Simulation summary

Formula & Symmetry & Case & Theory & Largest persistent d-electron local moment in the paramagnet [μB] & Maximum short-time (τ = 0) d-shell moment [μB] & Quasiparticle mass enhancement 1/Z \\
\hline
Hf2Zr2MnFe3 & P4mm & 2 + 2 superlattice & PBEsol+DMFT & 0.497 & 1.906 & 1.445 \\